Simulation summary

interstitial molecular O2 in amorphous InGaZnO4, vs. gas-phase O2, Fermi level set to the CB edge, site by a void, relaxed structure for q = 0: triplet O2, zero metal coordination on each O / HISS (remark: a learned potential made the glass; not checked against measurements, and a related check on crystals missed; without dispersion; one site in one model; includes a lasting rearrangement of the glass) / formation energy in charge state 0 1.03 eV
Al(C2H5)(acac) adsorbed on Al/Sc-terminated Al3Sc(111), acac: acetylacetonate / RPBE//rev-vdW-DF2 (remark: the same calculation in rev-vdW-DF2 missed its lab check) / reaction energy to form it from solid aluminum and gaseous CH4, H2O and H2 6.55 eV